Simulation summary

Compound  Space group  Theory  Remark  Mixing energy relative to UWN4 and UMoN4 in the P4/mmm structure [meV/atom]
WMoU2N8  I4/mmm, tetragonal  PBEsol  doubtful: the cell and its end members may not have kept one structure  -0.928